crystal  space group  method  density of states within about 0.4 eV of the Fermi level [states/eV per atom]
Si2GeC  P-4m2  HSE  0.098